Computed values

With evGW@r2SCAN, we obtain for orthorhombic HgCd3S2Se2 (Pmm2) a computed bandgap energy of 1.20 eV.
Calculations on trigonal HfSn2S2Se4 (P3m1) with rVV10 yield a computed bandgap energy of 0.33 eV.